Computed values

- orthorhombic ordered W$_{0.5}$Mo$_{0.5}$O$_{3}$ [Pmm2], at a pressure of 20 GPa: LDA (remark: doubtful: the gap is so narrow that the bands may be crossed or inverted) theoretical minimum direct band gap 0.299 eV
- TaZrP2 [P3m1], at 6 GPa: LDA average DOS within approximately ±0.2 eV of the Fermi level 0.853 states/eV per atom, ⟨v$_{F}$⟩ 2.534 10⁵ m/s
- Fe4Co [R-3m]: EAM (force field) mean atomic volume 11.6 Å³/atom
- ScCl3, sheet: r²SCAN ionization potential 8.61 eV
- trigonal Ge$_{2}$SbGaTe$_{5}$ [P3m1]: rev-vdW-DF2 lattice parameter along the a axis 4.195 angstrom, unit-cell parameter c 16.72 angstrom, mass density 6.351 g/cc, average nearest-neighbor distance 2.927 angstrom, shortest center-to-vertex distance in the Te coordination polyhedron 2.787 angstrom, maximum first-shell bond length around tellurium 3.189 angstrom
- orthorhombic GeSiCSn [Pmm2], at a pressure of 16 GPa: PBE average DOS within approximately ±0.2 eV of the Fermi level 0.230 states/eV per atom, ⟨v$_{F}$⟩ 8.897 10⁵ m/s
- orthorhombic Au$_{3}$Co$_{3}$Fe$_{2}$ [Pmmm]: PBEsol average DOS within approximately ±0.2 eV of the Fermi level 0.854 states/eV per atom, spin polarization P close to the Fermi level -64.53 %, highest spin magnetic moment among all atomic sites 2.935 μ_B
- trirutile VTa$_{2}$O$_{6}$, spins antiparallel between neighbouring (001) planes: BLYP highest spin magnetic moment among all atomic sites 1.774 μ_B
- trigonal Al$_{2}$Ni [P$\bar{3}$m1], under uniaxial strain of -0.8% in the [0001] direction: rev-vdW-DF2 (remark: doubtful) ⟨v$_{F}$⟩ 5.766 10⁵ m/s
- cubic Laves phase Al$_{2}$Sc, under uniaxial strain of -0.75% in the [111] direction: PBEsol mean atomic volume 17.7 Å³/atom
- orthorhombic tantalum pentoxide (Ta$_{2}$O$_{5}$) [Pmm2], under uniaxial strain of +1.5% in the [010] direction: PBEsol lattice parameter along the a axis 3.836 angstrom, unit-cell parameter b 7.419 angstrom, unit-cell parameter c 6.150 angstrom, mass density 8.385 g/cc, average nearest-neighbor distance 1.936 angstrom, shortest center-to-vertex distance in the O coordination polyhedron 1.919 angstrom; vs lab value: unstrained Ta2O5 (phase not stated): density 8.2 g/cm³ (given as specific gravity)
- tetragonal CoSrSeO$_{2}$ [P4/mmm]: PBEsol (remark: doubtful: it includes the strain energy of another functional's geometry) formation energy -1.04 eV atom⁻¹
- trigonal In$_{6}$PAs$_{5}$ [P3m1], biaxial ε$_{∥}$ = -2.4%, (0001) plane: PET-OMAD-S (machine-learned potential) mean atomic volume 26.9 Å³/atom
- monoclinic PdMgTe$_{4}$ [P2$_{1}$/c], biaxial ε$_{∥}$ = +1%, (010) plane: r²SCAN theoretical bandgap 0.00 eV
- monoclinic ordered Sn$_{0.5}$Ge$_{1.5}$SiN$_{4}$ [Pm], biaxial ε$_{∥}$ = +0.8%, (001) plane: PBEsol maximum first-shell bond length around silicon 1.818 angstrom, relative change in the (001) interplanar spacing -0.526 %
- orthorhombic W$_{2}$CrCN$_{2}$ [Amm2], under uniaxial strain of +0.5% in the [100] direction: PET-OMat-S (machine-learned potential) energy relative to the unstrained structure 0.558 meV per atom, tension-positive uniaxial stress 3.671 GPa
- B5N4P [R3m], -1.5% biaxial strain in the (0001) plane: PBE relative change in the (0001) interplanar spacing 1.153 %
- monoclinic hafnium oxide [P2$_{1}$/c]: MS2 (remark: doubtful: it includes the strain energy of another functional's geometry) formation energy -3.72 eV atom⁻¹; vs lab value: formation enthalpy -1144.7 kJ/mol (monoclinic, 298 K)
- rhombohedral AlInO$_{3}$ [R32]: HSE06@PBE theoretical bandgap 4.17 eV
- orthorhombic Al$_{2}$GaSc$_{3}$N$_{6}$ [Amm2]: PET-MAD-S 1.6 (machine-learned potential) formation energy -1.56 eV atom⁻¹
- ZrTiSi2 [P-6m2]: PET-OMAD-S (machine-learned potential) formation energy -0.71 eV atom⁻¹
- orthorhombic TaSrP$_{2}$Cl [Ima2], biaxial ε$_{∥}$ = +3.6%, (001) plane: PBEsol lattice parameter along the a axis 10.10 angstrom, unit-cell parameter b 7.190 angstrom, unit-cell parameter c 6.388 angstrom, mass density 5.238 g/cc, average nearest-neighbor distance 2.530 angstrom, shortest center-to-vertex distance in the Sr coordination polyhedron 2.964 angstrom
- tetragonal Cd$_{2}$Na$_{4}$CS$_{2}$ [P4/mmm]: LDA average DOS within approximately ±0.2 eV of the Fermi level 0.383 states/eV per atom
- TaAl [P4/mmm]: r²SCAN Debye temperature derived from elastic moduli 285.3 K
- orthorhombic VTaO$_{5}$ [Cmcm], using the TaNbO$_{5}$ cell parameters: PBE average nearest-neighbor distance 1.894 angstrom, average of the 5 shortest interatomic distances from the V site 1.876 angstrom
- tetragonal sodium iron arsenide (NaFeAs) [P4/nmm], uniaxial [001] strain of +2%, laterally clamped: PET-OMat-S (machine-learned potential) softest optical mode frequency at q = 0 (negative if unstable) 119.4 cm^-1
- dolomite-type Mg$_{0.5}$Cd$_{0.5}$CO$_{3}$ [R$\bar{3}$]: PBE conduction-band effective mass 0.89 m_e
- HSnPO$_{3}$, freestanding sheet, in-plane uniaxial ε = +0.75%, ⊥ shortest lattice translation: r²SCAN ionization potential 6.40 eV
- Hg3Cd3Sb4 [P-42m], at 6 GPa: PBEsol mass density 8.604 g/cc, average nearest-neighbor distance 2.811 angstrom, average of the 4 shortest interatomic distances from the Hg site 2.829 angstrom
- tetragonal ordered In$_{0.25}$Ga$_{0.5}$Al$_{0.25}$As [P$\bar{4}$m2], under uniaxial strain of -2.4% in the [100] direction: PBEsol unit-cell parameter c 11.68 angstrom, mass density 5.086 g/cc, average nearest-neighbor distance 2.466 angstrom, shortest center-to-vertex distance in the As coordination polyhedron 2.440 angstrom, maximum first-shell bond length around arsenic 2.598 angstrom, mean ε$_{trans}$ 0.584 %
- hexagonal cadmium telluride (CdTe) [P6$_{3}$/mmc]: PBE+D3(BJ) average DOS within approximately ±0.2 eV of the Fermi level 0.206 states/eV per atom, ⟨v$_{F}$⟩ 4.948 10⁵ m/s
- CrAl3O6 [R3]: PBE highest spin magnetic moment among all atomic sites 2.684 μ_B